Simulation summary

heavily doped InAs (F-43m) with 3.12% substitution of In by Zr ([Zr] = 5.6×10²⁰ cm⁻³), periodic array of neutral dopants, at the undoped r2SCAN+rVV10 lattice, site symmetry 222, no spin-orbit coupling
functional: TASK on r2SCAN geometries
remark: not checked against measurements; another form is close in energy, and other methods may prefer it; dopant states pin the Fermi level, so the carrier count is an estimate
magnetic moment per impurity atom: 0.93 μ_B
Zr local moment: 0.59 μ_B
mag. moment on the atoms bonded to Zr: -0.09 μ_B